Computed values

Formula & Space group & System & Method & Remark & Result \\
\hline
dissociation of adsorbed SiHF$_2$ into SiHF* and F* on Si-terminated t-MoSi$_2$(112) (tetragonal) & - & - & harmonic transition-state theory on r2SCAN+rVV10//rev-vdW-DF2 & the same calculation in rev-vdW-DF2 missed its lab check on barriers; the saddle is mainly another motion than the bond's breaking & log10(k$_f$/s⁻¹) at 200 °C 8.0; log10(k$_f$/s⁻¹) at 300 °C 8.7; log10(k$_f$/s⁻¹) at 400 °C 9.2; lg(k$_{rev}$/s⁻¹) at 300 °C, site-normalised, unit coverages 6.5 \\
wurtzite-type GaN with erbium substituted on 50% of the cation sites & - & σ = 0, single SQS configuration, Ga$_{24}$Er$_{24}$N$_{48}$ & r2SCAN+rVV10 & - & density (ρ) 7.831 g/cc; effective polar phonon frequency perpendicular to c 451 1/cm; effective IR-active phonon frequency for E ∥ c 380 1/cm \\
the reaction Ta(CH3)3Cl* + AlH(CH3)2Cl* → Ta(CH3)4Cl* + AlH(CH3)Cl* on Al-terminated Al3Ta(110) & - & - & r2SCAN+rVV10//rev-vdW-DF2 & this method puts whole depositions too far uphill & ΔE of reaction with adsorbates at infinite separation 0.39 eV \\
gas-phase ion-pair dissociation e⁻ + PtCl2(CO) → PtCl(CO)⁺ + Cl⁻ + e⁻ & - & - & ωB97M-V//ωB97X-D3(BJ) & not checked against measurements & thermochemical reaction threshold ΔE(0 K) 8.71 eV \\
gas-phase reaction BMe2Et → BMe2 + Et & - & - & a collision-limit estimate on CCSD(T)//PBE0-D3(BJ) & not checked against measurements & log10(k∞,max/s⁻¹) at 200 °C -25.9; log10(k∞,max/s⁻¹) at 300 °C -17.8; log10(k∞,max/s⁻¹) at 400 °C -12.2 \\
a 4-layer stack of H-MoTe2 in AbA BaB AcA CaC stacking & - & sites lettered from the bottom, anions in capitals & r2SCAN+rVV10 & - & lattice constant (fixed at the monolayer value) 3.536 Å \\
a-InGaZnO$_4$ at a low density of 5.53 g/cm³ & - & O atom (of a hydroxyl; neighbours In at 2.20 Å (which has 4 O), In at 2.38 Å (6 O), In at 2.50 Å (5 O); H at 0.982 Å; 0.98 Å from the defect) at interstitial H (charge -1; as a hydroxyl; nearest metals Ga at 2.4 Å, In at 2.6 Å, In at 2.8 Å, Ga at 2.8 Å and In at 2.8 Å) & HSE06 on r2SCAN geometries & such values missed their lab check; a learned potential made the glass; the structure isn't a minimum in HSE06; metals trap two of the electrons, and in HSE06 such forms are almost never as stable as charge +1; includes a lasting rearrangement of the glass & ¹⁷O quadrupole coupling C_Q (eQV_zz/h) -5.01 MHz; quadrupole asymmetry parameter η 0.72 \\
monoclinic HfO$_2$ & - & point defect Fe$_{i}$, charge 0, spin 1, about C1 symmetry, nucleus: Hf with 7 O at 2.09 to 2.25 Å and 1 Fe at 2.62 Å, 2.62 Å from the atom with the most spin & PBEsol on HSE06 geometries & hardly checked against measurements for such a metal; the orbital term is left out, and may be large; the isotropic part lacks core polarization & ¹⁷⁷Hf isotropic hyperfine parameter a$_{iso}$ -8.10 MHz; ¹⁷⁷Hf anisotropic hyperfine parameter b (A∥ = a + 2b) -0.91 MHz \\
the reaction Ni(EtCp)* → Ni* + (EtCp)* on Si-terminated NiSi2(111) & - & - & optB88-vdW//rev-vdW-DF2 & this method puts whole depositions too far uphill & ΔE of reaction with adsorbates at infinite separation 0.27 eV \\
reaction C2* → 2 C* on Ru(0001) precovered with 11.8 F per nm² & - & supercell area of 1.02 nm² & r2SCAN+rVV10//rev-vdW-DF2 & not checked against measurements; the layer rearranges into a higher form than its reference, and a lower one may exist & ΔE of reaction with adsorbates at infinite separation 0.06 eV \\
rutile TiO$_2$ & P4$_2$/mnm, #136 & point defect Cu$_{Ti}$, charge -1, spin 1, about D2h symmetry, nucleus: Ti with 6 O at 1.92 to 2.04 Å, 3.52 Å from the atom with the most spin, mean of 4 alike & HSE06 hybrid DFT & hardly checked against measurements for such a metal & principal value of A(⁴⁷Ti) with the smallest magnitude -0.41 MHz; principal value of A(⁴⁷Ti) with the second-largest magnitude -0.59 MHz; ⁴⁷Ti principal hyperfine coupling constant (largest in magnitude) -1.13 MHz; core spin-polarisation contribution to the ⁴⁷Ti Fermi contact term 0.01 MHz \\
reactant complex of the gas-phase reaction Ru(tmm)(CO)2 + Si(OH)3(Si(OH)3) → Ru(Si(OH)3)2(tmm)(CO)2 & - & singlet; second reactant: a molecular model of an oxygen vacancy, which is an Si-Si bond; surface modeled: silica; tmm: trimethylenemethane & PW6B95-D3(BJ)//ωB97X-D3(BJ) & not checked against measurements & H(298 K) − ΣH(free reactants, 298 K) -85.4 kJ mol⁻¹ \\
Au & Fm$\bar{3}$m, #225 & Ga solute–vacancy exchange jump into a neighboring Au site, migration path of 2.92 Å, initial-to-final site vector (0, 0.5, 0.5) in crystal coordinates & RPBE + a wind-force scattering model & the same calculation in r2SCAN missed its lab check & electromigration wind-force coefficient K, Z*$_{wind}$ × ρ, with j parallel to the jump vector (negative = force in the direction of electron flow) -230 uOhm cm \\
freestanding ZrO$_2$ membrane with (100) faces and 6 cation layers, derived from the monoclinic P21/c polymorph & - & HF adsorbed on both faces, 2 per 28 Å² on each & HSE06 on r2SCAN+rVV10 geometries & not checked against measurements; sensitive to the arrangement of H; the k-mesh can miss a band edge & energy from the valence band maximum to the vacuum level (average of both surfaces) 8.76 eV; χ (mean of both faces) 3.36 eV; calculated energy band gap (counting any surface states) 5.40 eV \\
Si (Fd-3m) with Tl on 1.56% of the Si sites (7.7×10²⁰ cm⁻³) & - & periodic array of neutral dopants, at the undoped r2SCAN lattice, no spin-orbit coupling & HSE06 on r2SCAN geometries & not checked against measurements & ΔE$_{VBM}$ (doped minus undoped, host cores aligned) 0.268 eV; spectral weight retained by the valence band edge 78 %; thallium character of the valence band edge 10 %; energy shift of the bottom of the conduction band on doping, with the cores of the host atoms lined up 0.046 eV; unfolded spectral weight of the conduction band minimum 98 %; Tl-projected weight of the conduction-band edge 1.8 % \\
RuZn$_3$ & I4/mmm, #139 & - & rev-vdW-DF2 & not checked against measurements & enthalpy of formation at 298 K (harmonic approximation) -0.125 eV atom⁻¹ \\
amorphous In-Ga-Zn oxide (In:Ga:Zn = 1:3:2) & - & O atom (bonded to 3 Ga; 2.84 Å from the defect) at an O vacancy holding two H (charge 0; as two H on metals; the missing O was bonded to 2 Ga and 1 Zn; nearest metals Ga at 1.9 Å, Ga at 2.0 Å, Zn at 2.2 Å, Ga at 3.1 Å and Ga at 3.2 Å) & r2SCAN meta-GGA & such values missed their lab check; a learned potential made the glass & ¹⁷O quadrupole coupling C_Q (eQV_zz/h) 6.22 MHz; quadrupole asymmetry parameter η 0.18 \\
wurtzite GaN & - & point defect Sb$_{Ga}$, ground-state configuration in each charge state & HSE06 hybrid DFT & not checked against measurements & change in defect formation energy at -1.5% volumetric strain under hydrostatic deformation, charge state +2, Fermi level at the VBM 138 meV; change in defect formation energy at +1.5% volumetric strain under hydrostatic deformation, charge state +2, Fermi level at the VBM -133 meV; strain-induced shift in formation energy under -2% in-plane biaxial strain on (001), q = +2, E$_F$ = E$_{VBM}$ 432 meV; strain-induced shift in formation energy under +2% in-plane biaxial strain on (001), q = +2, E$_F$ = E$_{VBM}$ -128 meV; formation energy change ΔE$_{form}$ at the VBM for defect charge +2 (uniaxial stress ∥ [100], -1% strain) 145 meV; formation energy change ΔE$_{form}$ at the VBM for defect charge +2 (uniaxial stress ∥ [100], +1% strain) 2 meV \\
InGaZnO4 (R3m) with H on 6.25% of the O sites (3.1×10²¹ cm⁻³) & - & crystal with Ga and Zn in separate layers, periodic array of neutral dopants, site beside 1 Ga and 3 Zn, at the undoped r2SCAN lattice, no spin-orbit coupling & HSE06 on r2SCAN geometries & not checked against measurements & E$_F$ − E$_C$ (undoped host with the same number of electrons in jellium) 2.116 eV \\
gaseous Mo(SiH3)Br3 & - & - & r2SCAN-D4//ωB97X-D3(BJ) & the singlet is spin-contaminated, so the true gap may be twice this & energy of the singlet state with respect to the triplet state 38.1 kJ mol⁻¹ \\
the reaction Si2H6* → SiH3SiH2* + H* on Si-terminated CoSi2(111) precovered with 5.4 SiCl per nm² & - & 1.12 nm² cell & harmonic transition-state theory on r2SCAN+rVV10//rev-vdW-DF2 & the same calculation in rev-vdW-DF2 missed its lab check on clean surfaces' barriers & log10(k$_f$/s⁻¹) at 200 °C 5.9; log10(k$_f$/s⁻¹) at 300 °C 6.9; log10(k$_f$/s⁻¹) at 400 °C 7.6; lg(k$_{rev}$/s⁻¹) at 300 °C, site-normalised, unit coverages -0.6; common logarithm of the reaction probability per surface collision from the gas phase at 300 °C, layer blocking not included -4.5 \\
GaN:Zn,Ti (16.7 and 16.7 cat%, respectively), layered hexagonal structure with the layers fixed flat & - & σ = 0, single SQS configuration, Ga$_{32}$Zn$_8$Ti$_8$N$_{48}$ & HSE06 on r2SCAN+rVV10 geometries & not checked against measurements & VBO vs. wurtzite phase, anion-site alignment 0.31 eV; conduction band minimum relative to that of the wurtzite phase, anion-aligned -0.23 eV \\
reaction of [Co(H$_2$O)$_6$]³⁺ with CH$_2$N$_5$⁻ in water to give [Co(CH$_2$N$_5$)(H$_2$O)$_5$]²⁺ and H$_2$O & - & ligand, in any protonation state: 5-aminotetrazolate & ωB97M-V/C-PCM//B3LYP-D4 with no outer waters & the same calculation in ωB97M-V/SMD missed its lab check; a ligand is largely a radical, so the oxidation state is only formal & base-10 logarithm of the binding constant K at 25 °C 38.7 \\
beta-Ga$_2$O$_3$ & C2/m, #12 & point defect Cr$_{Ga}$, gallium site having 6 oxygen neighbours, mean distance 2.00 Å, excess of spin-up over spin-down worth 1 μB at charge +2 and 2 μB at charge +1, charge +2 relaxed to a metastable form & DD-r2SCAN & may be a broken-symmetry spin state; the carrier changes its orbital on the way; from an extrapolated curve; such barriers missed their lab check, and real ones can be far lower & classical thermal barrier for electron capture from the 1D configuration-coordinate model, starting charge state +2 1.33 eV \\
gas-phase reaction ZrCpCl3 → ZrCpCl2 + Cl & - & - & a collision-limit estimate on CCSD(T)//PBE0-D3(BJ) with Lindemann falloff & not checked against measurements & upper bound on the rate constant as log10(k/s⁻¹), 300 °C, 100 Pa N$_2$ -24.8 \\
bond-breaking step that turns adsorbed CH$_3$CH$_2$CH$_2$C into adsorbed CH$_3$CH$_2$CHC plus hydrogen adatom on Co/Si-terminated CoSi(100) & - & - & RPBE//rev-vdW-DF2 & not checked against measurements & ΔE of reaction with adsorbates at infinite separation 0.26 eV \\
cubic diamond (C) & - & point defect Al$_{C}$, spin magnetic moments of 1 and 0 μB in charge states 0 and -1, respectively & DD-r2SCAN & - & configuration coordinate displacement ΔQ for the 0/-1 transition 0.38 amu^½ Å; largest atomic displacement between the 0 and -1 charge states 0.05 Å \\
layered hexagonal Ga$_{0.75}$Sc$_{0.25}$N alloyed with La (8.33% of the cation sublattice), flat layers imposed & - & σ = 0, single SQS configuration, Ga$_{32}$Sc$_{12}$La$_4$N$_{48}$ & HSE06 on r2SCAN+rVV10 geometries & not checked against measurements & relative energy with respect to the wurtzite phase 260.2 meV per formula unit \\
gas-phase reaction Al(CH3CH(CH3)O)(CH3)2 + Si(OCH3)(OSiH3)3 → Al(OSi(OSiH3)3)(CH3CH(CH3)O)(CH3) + C2H6 & - & second reactant: a molecular model of a methoxy group; surface modeled: silica & transition-state theory with Eckart tunneling on ωB97M-V//ωB97X-D3(BJ) & not checked against measurements & common logarithm of the limiting high-pressure reaction probability per collision at 100 °C -31.2; common logarithm of the limiting high-pressure reaction probability per collision at 200 °C -26.6; common logarithm of the limiting high-pressure reaction probability per collision at 300 °C -23.5; common logarithm of the limiting high-pressure reaction probability per collision at 400 °C -21.2 \\
N interstitial at the coincidence-site-lattice interface between NiAl(110) and Ta-terminated TaN(0001) with the WC structure & - & most stable site, solute coverage 1 atom per 1.51 nm², 13:20 coincidence cell, 16.1° rotation, TaN strained 1.5% and -0.6% & r2SCAN meta-GGA & an idealized interface, with no sites tried inside the TaN & distance from the N solute to the nearest Al atom 1.90 Å; distance from the N solute to the nearest Ni atom 1.97 Å; distance from the N solute to the nearest Ta atom 2.06 Å; Q$_{Bader}$(N solute) -1.92 e; N solute Voronoi volume 9.4 Å3 \\
amorphous WO3 with 4.1 OH per nm² (a model of tungsten's native oxide) & - & tricarbonyl(trimethylenemethane)ruthenium adsorbed on a full inhibitor layer of butylphosphonic acid (bound by BuPO3H2 + OH* → PC4H10O3* + H2O; 1.4 per nm²), less one molecule per cell,, 1.46 nm² cell, gas at 10 Pa & transition-state theory on HSE06-D3(BJ)//r2SCAN+rVV10 & not checked against measurements; one patch of a glass that a learned potential made; with estimated vibrations & common logarithm of the fraction of sites occupied by the intact molecule at equilibrium at 250 °C, disregarding reactions -6.2 \\
head-to-tail 90° (101) domain wall in tetragonal PbTiO$_3$ containing a substitutional Sc_Ti defect & - & charge: -1, defect position (nonpolar parent cell): (0.5, 0.5, 0.5), domain-wall area per defect: 89 Å² & LDA on r2SCAN+rVV10 geometries & not checked against measurements; the periodic cell distorts the wall's potential step; uncorrected for its images' field, which can attract the wall & defect-to-DW binding energy (positive means attraction) 0.117 eV; abs(ΔE) between the two domains 0.000 eV \\